Simulation summary

Calculations on the initial uptake of bis(tert-butylimido)bis(dimethylamido)molybdenum after the inhibitor aniline (100 Pa; a layer with a one-molecule gap in each cell wherever it stays) on bare TiN(100) versus amorphous Al2O3 with 7.2 OH per nm² (precursor at 10 Pa) with transition-state theory on r²SCAN+rVV10 (no better than guessing on published processes) (remark: this method missed its lab check on sticking probabilities; first steps on ideal surfaces, not a film's selectivity; one patch of a glass that a learned potential made; the slab has a lower form; this approach missed its lab check on selectivity; uptake on TiN(100) is rough) yield a lg of the uptake rate on TiN(100) relative to that on Al$_2$O$_3$, at 150 °C of -25.0.